Calculations on the gas-phase adduct of AlH(CH3)2 with SiH2Cl2 preceding the silylation step that forms Al(SiHCl2)(CH3)2 and H2 (singlet) with ωB97X-D3(BJ) yield a Al-H distance (bond that the reaction breaks) of 1.62 Å, a Al-H Mayer bond order (bond that the reaction breaks) of 0.77, a H-Si distance (bond that the reaction breaks) of 1.46 Å, a H-Si Mayer bond order (bond that the reaction breaks) of 0.95, a Al-Si distance (bond that the reaction forms) of 3.19 Å and a Al-Si Mayer bond order (bond that the reaction forms) of 0.10. Calculations on antimony replacing nitrogen in beta-silicon nitride (P63/m) (on the N site with 3 Si neighbours at a mean 1.74 Å, net spin 0 μB at charge +2 and 1 μB at charge +1, in a metastable form at charge +2) with DD-r2SCAN + one-dimensional multiphonon theory with HSE06 coupling (remark: it has rearranged away from the named sites; one charge is never the lowest (negative U); depends on where the coupling is taken; such values missed their lab check badly, and real capture can be far faster) yield a direct multiphonon capture cross-section at 300 K (hole capture at charge +1) of 3.8e-21 cm². With harmonic transition-state theory on RPBE//rev-vdW-DF2, we obtain for dissociation of adsorbed SiBrCl3 into SiCl3* and Br* on Si-terminated C54 TiSi2(111) (remark: the reactant is unbound in this method, so this means little) a log10 of the forward rate constant in s⁻¹ (200 °C) of 5.1, a log10 of the forward rate constant in s⁻¹ (300 °C) of 6.4 and a log10 of the forward rate constant in s⁻¹ (400 °C) of 7.3. Calculations on 2H-MoSe2 (space group P63/mmc) with As replacing 1% of the Se atoms (3.2×10²⁰ cm⁻³) (bulk layered crystal, periodic array of neutral dopants, at the undoped r2SCAN+rVV10 lattice, no spin-orbit coupling) with r2SCAN on r2SCAN+rVV10 geometries (remark: the same calculation in HSE06 missed its lab check) yield an optical effective mass of the holes of 1.02 m_e and a unscreened plasma energy of 0.662 eV. Calculations on an O atom (bonded to 2 In and 1 Ga; 3.87 Å from the defect) at interstitial H (charge +1; as a hydroxyl; nearest metals Zn at 2.6 Å, In at 2.6 Å, In at 2.6 Å, Zn at 3.0 Å and Ga at 3.0 Å) in amorphous In-Ga-Zn oxide (In:Ga:Zn = 2:1:1) with r2SCAN meta-GGA (remark: not checked against measurements; a learned potential made the glass; without the cell's charged background, about 0.2 eV higher per unit of positive charge; with the core hole its sign may differ) yield an initial-state O 1s binding-energy shift (relative to its element's mean in the defect-free film) of -0.48 eV and an initial-state O 1s binding-energy shift (relative to the same atom without the defect) of 0.06 eV. Calculations on boron replacing carbon neighboring fluorine replacing carbon in 4H-silicon carbide (4H polytype, charge +1, spin 1/2, on the quasi-cubic site of C and the quasi-cubic site of C, about C1 symmetry) with DD-PBE0 on HSE06 geometries (remark: this charge is never the stable one) yield a net spin on all the B atoms of 0.01 electrons, a net spin on all the C atoms of 0.20 electrons, a net spin on all the F atoms of 0.11 electrons and a net spin on all the Si atoms of 0.67 electrons. Calculations on RuAl (ruthenium aluminide) (Pm-3m) (in uniaxial strain normal to (111), lateral lattice held) with r2SCAN meta-GGA (remark: not checked against measurements; run without spin, though a magnetic state lies lower at the highest stress; in r2SCAN an instability sets in before the peak) yield an ideal strength in uniaxial strain (first peak of the true stress) of 33.4 GPa, an engineering tensile strain at the peak stress of 30 % and a ratio of the ideal strength to the longitudinal modulus of 0.083. With DFT (PBEsol), we obtain for Al_Ca-V_Ca pair in Al2Ca (Fd-3m) (remark: not checked against measurements) a binding energy (positive if they attract) (Ca vacancy and Al on Ca's site) of 0.01 eV. Calculations on FeB-type YNi (r2SCAN structure, axes b < c < a) with LAK yield a ballistic conductance per area (across the (001) plane) of 0.349 ×10¹⁵ S/m², a ballistic conductance per area (across the (100) plane) of 0.507 ×10¹⁵ S/m², a ballistic conductance per area (across the (010) plane) of 0.558 ×10¹⁵ S/m², a ballistic conductance per area (across the (110) plane) of 0.583 ×10¹⁵ S/m², a ballistic conductance per area (across the (101) plane) of 0.427 ×10¹⁵ S/m² and a ballistic conductance per area (across the (011) plane) of 0.492 ×10¹⁵ S/m². With RPBE//rev-vdW-DF2, we obtain for the SiH2Cl2/Mo(321) adsorption system (remark: the same calculation in rev-vdW-DF2 missed its lab check; some starts fell apart, so it may be short-lived) an adsorption energy (negative if bound) of 0.06 eV and a formation energy (against HCl(g), SiH4(g) and H2(g)) of -1.36 eV. With harmonic transition-state theory on RPBE//rev-vdW-DF2, we obtain for the reaction cyclo[C(CH2CH3)(SiH2)CHCHCHCH]* → cyclo[C(CH2CH3)(SiH)CHCHCHCH]* + H* on Ni/Si-terminated NiSi(010) (axes b < a < c) a log10 of the forward rate constant in s⁻¹ (200 °C) of 11.7, a log10 of the forward rate constant in s⁻¹ (300 °C) of 12.0, a log10 of the forward rate constant in s⁻¹ (400 °C) of 12.2 and a log10 of the backward rate constant in s⁻¹ (300 °C, per site at unit coverages) of 9.2. Calculations on free-standing monolayer h-BN hosting Ge at one B site beside one missing N atom with HSE06 hybrid DFT (remark: such sites, shapes and spins missed their lab check) yield a net spin moment (charge +2) of 0.0 μB, a distance from the Ge atom to its nearest neighbour, N (charge +2) of 1.75 Å, a Bader charge of the Ge atom (charge +2) of 1.27 e, a net spin moment (charge +1) of 1 μB, a distance from the Ge atom to its nearest neighbour, N (charge +1) of 1.80 Å and a Bader charge of the Ge atom (charge +1) of 1.23 e. Calculations on the reaction Mo(N(CH3)2)4* + H* → Mo(N(CH3)2)3* + HN(CH3)2* on Si-terminated tetragonal MoSi2(112) with optB88-vdW//rev-vdW-DF2 (remark: this method puts whole depositions too far uphill) yield a reaction energy (each species adsorbed separately) of -3.23 eV. Calculations on the undissociated 60° dislocation in Ge (germanium) (Fd-3m) (Burgers vector 1/2⟨110⟩, line along ⟨110⟩, glide plane (111), core structure: shuffle set, reconstructed, split or spread over 6 Å, dipole array with cores 18 Å apart) with r2SCAN meta-GGA (remark: not checked against measurements; the cell has little or no gap, so it may not be converged; a split core, whose energy depends on the cell) yield a line energy (core and elastic parts) of 0.968 eV/Å. Calculations on an O vacancy near the SiO2/4H-SiC interface on the polar basal-plane faces (2.5 Å into the amorphous SiO2 from interface 2, the C face, (000-1), of 4H-SiC against SiO2, at a site bonded to 2 Si) with TASK (remark: one site in one model; the same calculation in HSE06 missed its lab check) yield an effective correlation energy U (charge +1) of -1.00 eV, an effective correlation energy U (charge 0) of 4.10 eV and an effective correlation energy U (charge -1) of 0.23 eV. Calculations on aluminum replacing titanium in Ti5Si3 (pentatitanium trisilicide) (P63/mcm) (the lowest of the inequivalent sites, rich limits set by the pure elements or spontaneous vacancies, ignoring other compounds) with optB86b-vdW on r2SCAN geometries (remark: not checked against measurements) yield a solution energy (Ti-rich, Al from bulk Al) of 1.20 eV and a solution energy (Si-rich, Al from bulk Al) of -0.04 eV. With ωB97M-V//PBE0-D3(BJ), we obtain for the gas-phase reaction Ru(allyl)2 → Ru(allyl) + allyl (remark: not checked against measurements; unsure, as CCSD(T) disagrees; a ground state's spin is unsure) a bond dissociation enthalpy at 298 K of 303.4 kJ/mol, a Gibbs energy of reaction at 298 K and 1 bar of 246 kJ/mol, a Gibbs energy of reaction at 500 K and 1 bar of 206 kJ/mol and a Gibbs energy of reaction at 700 K and 1 bar of 167 kJ/mol. With r2SCAN+rVV10, we obtain for one Cl2 molecule in amorphous SiO2 of low density (at one cell's bottleneck, in a ring of 10 Si and 10 O atoms, centred 2.81 Å from the nearest atom of the undisturbed glass, closest contact Cl to O 2.98 Å) (remark: not checked against measurements; the glass is a bond-switching model) a barrier to permeation (highest point of the easiest path through the glass, relative to the free gas) of -0.18 eV, a barrier to diffusion (highest point of the easiest path through the glass, relative to the lowest site) of 0.38 eV and a zero-point correction to the barrier to permeation of 0.02 eV. Calculations on the SiCl3CH3/Cu(111) adsorption system with detailed balance with unit sticking on r2SCAN+rVV10//rev-vdW-DF2 (remark: the same calculation in rev-vdW-DF2 missed its lab check on binding energies) yield a log10 of the desorption rate constant in s⁻¹ (200 °C) of 10.8, a log10 of the desorption rate constant in s⁻¹ (300 °C) of 11.6 and a log10 of the desorption rate constant in s⁻¹ (400 °C) of 12.2. Calculations on C on Al's site next to interstitial H in alpha-Al2O3 (R-3c) (charge 0, C3 symmetry, local vibrational mode: the highest of 4, mainly a stretch of C-H) with PBEsol at r2SCAN's lattice yield a harmonic wavenumber of 3505 cm-1. With DFT (PBEsol), we obtain for antipolar orthorhombic (Pbca) ZrO2 with Si on 6.25% of the cation sites (clamped to the polar phase's (111) plane at 0% biaxial strain, in its own lowest orientation, one quasi-random Zr30Si2O64 cell) (remark: not checked against measurements) an energy relative to the polar Pca21 film of 25.5 meV per formula unit. Calculations on a tungsten interstitial in cubic perovskite strontium titanate with r2SCAN meta-GGA yield a Bader charge of the W atom (defect charge +6) of 2.93 e, a Bader charge of the W atom (defect charge +5) of 2.64 e, a Bader charge of the W atom (defect charge +4) of 2.24 e and a Bader charge of the W atom (defect charge 0) of 1.04 e. With r2SCAN-D4//ωB97X-D3(BJ), we obtain for the reaction TaCl2Br2(g) + e⁻ → TaCl2Br⁺(g) + Br(g) + 2e⁻ (remark: not checked against measurements) a thermochemical threshold energy at 0 K of 11.20 eV. With r2SCAN+rVV10 on rev-vdW-DF2 geometries, we obtain for an ordered monolayer of the phosphonic acid C12H27O3P (R-PO(OH)2 → RPO3H* + ½ H2, R = dodecyl) on pristine (111) facet of Ag (3.97 molecules per nm², 2 per cell) (remark: this kind of calculation missed its lab check; such changes were mostly too negative) a change in work function on coating of -0.55 eV. Calculations on the gas-phase reaction SiH3Br → SiH3 + Br with PBE0-D3(BJ) yield a bond dissociation enthalpy at 298 K of 376.2 kJ/mol and a reaction entropy at 298 K and 1 bar of 129 J/(mol K). With r2SCAN-D4/SMD//B3LYP-D4, we obtain for the aqueous cleavage of the Ge-Si bond of Ge(OSiH3)3-SiH3 (a cluster model of SiGe under its native oxide) by F⁻ (3 further explicit waters, etchant at 1 mol/L, associative path) (remark: this method missed its lab check) a Gibbs energy of the reactant complex relative to the separated reactants (25 °C) of 29.0 kJ/mol, a Gibbs energy of the intermediate relative to the separated reactants (adduct, 25 °C) of 7.0 kJ/mol, a Gibbs energy of the second transition state relative to the separated reactants (Ge-O forms, Ge-Si breaks and H transfer, 25 °C) of 146.3 kJ/mol and a Gibbs energy of the product complex relative to the separated reactants (25 °C) of -16.8 kJ/mol. With LDA on r2SCAN+rVV10 geometries, we obtain for an unsupported (101) nanosheet comprising 8 cationic layers of orthorhombic Pca21-Hf0.5Zr0.5O2 (polar axis c, Hf and Zr in alternate planes, at +1.5% biaxial strain, bare) (remark: not checked against measurements; it may have no barrier to the lower form; only metastable) a vacuum level at the polarization's positive face minus that at its negative face of -1.50 eV. Calculations on the gas-phase dissociative ionization e⁻ + MgMe(OH) → Mg(OH)⁺ + CH3 + 2 e⁻ with ωB97M-V//ωB97X-D3(BJ) (remark: not checked against measurements) yield a thermochemical threshold energy at 0 K of 10.17 eV. With PBE0-D3(BJ)//ωB97X-D3(BJ), we obtain for the gas-phase ion-pair formation e⁻ + GeH2(NMe2)2 → GeH(NMe2)2⁺ + H⁻ + e⁻ (remark: not checked against measurements) a thermochemical threshold energy at 0 K of 8.55 eV. Calculations on few-layer WSe2 (N = 4, stacking order AbA BcB CbC BcB) (sites lettered from the bottom, anions in capitals) with r2SCAN+rVV10 (remark: not checked against measurements) yield a mean electrostatic potential at layer 2's atoms minus layer 1's (from the bottom) of -40.1 mV, an electron transfer upward from layer 1 to layer 2 of 1.36 ×10¹² cm⁻², a mean electrostatic potential at layer 3's atoms minus layer 2's (from the bottom) of -0.7 mV, an electron transfer upward from layer 2 to layer 3 of -0.02 ×10¹² cm⁻², a mean electrostatic potential at layer 4's atoms minus layer 3's (from the bottom) of -7.3 mV and an electron transfer upward from layer 3 to layer 4 of 0.09 ×10¹² cm⁻². With r2SCAN meta-GGA, we obtain for the Al adatom on Al/Cu-terminated C2/m CuAl(20-1) (top atoms shifted to the lowest form found in the cut's own cell, cell with β = 125°) (remark: not checked against measurements; this form of the face wouldn't be stable in equilibrium) a Vineyard attempt frequency (across [0-10]) of 11 THz and a magnitude of the saddle's imaginary frequency (across [0-10]) of 2.3 THz. With r2SCAN + Boltzmann transport with electron-phonon scattering, we obtain for Ta2N (P-3m1) (remark: this method missed its lab check on Hall coefficients for a constant mean free path) an ordinary weak-field Hall coefficient at 295 K (negative if electron-like) (field along a) of -1.30 ×10⁻¹⁰ m³/C, an ordinary weak-field Hall coefficient at 295 K (negative if electron-like) (field along c) of -1.27 ×10⁻¹⁰ m³/C, an ordinary weak-field Hall coefficient at 295 K (negative if electron-like) (averaged over directions) of -1.29 ×10⁻¹⁰ m³/C and a phonon-limited Hall mobility at 295 K (from the means over directions) of 7.2 cm²/(V s).